Computed values

Q: What does DFT (PBEsol) give for hexagonal Ho3Zr2Al4 (space group P6_3/mcm)?
A: The shear modulus is 36 GPa and the Young's modulus is 94 GPa.

Q: What does DFT (r2SCAN) give for orthorhombic Pd5Cu2In2 (space group Cmmm)?
A: The shear modulus is 55 GPa and the Young's modulus is 149 GPa.

Q: What does DFT (r2SCAN) give for tetragonal Na4Pd2O (space group I4/mmm)?
A: The shear modulus is 24 GPa and the Young's modulus is 64 GPa.

Task: estimate the DFT (r2SCAN) result for cubic Ba2MgUO6 (space group Fm-3m).
Answer: shear modulus 62 GPa and Young's modulus 158 GPa

Q: What does DFT (PBEsol) give for Sc2Nb2InC3 (space group P63/mmc)?
A: The shear modulus is 101 GPa and the Young's modulus is 249 GPa.

Task: estimate the DFT (r2SCAN) result for rhombohedral Hf3ON3Cl (space group R-3m).
Answer: shear modulus 13 GPa and Young's modulus 36 GPa

Q: What does r2SCAN+rVV10 give for LiHf2S4 (space group Fd-3m)?
A: The shear modulus is 24 GPa and the Young's modulus is 64 GPa.

Q: What does DFT (r2SCAN) give for orthorhombic LiMgCoNiGe2 (space group Pmm2)?
A: The shear modulus is 33 GPa and the Young's modulus is 85 GPa.

Q: What does r2SCAN+U give for orthorhombic HoCuO3 (space group Pnma)?
A: The shear modulus is 60 GPa and the Young's modulus is 159 GPa.

Q: What does DFT (r2SCAN) give for rhombohedral RhBO3 (space group R-3c)?
A: The shear modulus is 118 GPa and the Young's modulus is 303 GPa.

Q: What does DFT (r2SCAN) give for NaSc4B4O2N (space group P-3m1)?
A: The shear modulus is 130 GPa and the Young's modulus is 307 GPa.

Task: estimate the DFT (r2SCAN) result for Sc3Zr3TaN8 (space group R-3m).
Answer: shear modulus 159 GPa and Young's modulus 382 GPa